Calculated properties

| compound | symmetry | case | method | result |
|---|---|---|---|---|
| Ca₃O₁₂Ti₅ | R3̄c, rhombohedral | - | r²SCAN+U | shear modulus G 60 GPa; E 154 GPa |
| Au₂Ba₃Se₂ | P3̄m1, trigonal | - | r²SCAN | formation energy from the elements -1.58 eV/atom |
| TlIn(BO3)2 | R32 | - | r²SCAN | crystallographic density D_x 6.59 g/cc; energy above the lowest-energy combination of other phases 0 meV/atom; E_coh 5.39 eV/atom |
| Ca4WO7 | P21 | (001) surface | r²SCAN | surface formation energy 0.97 J m-2 |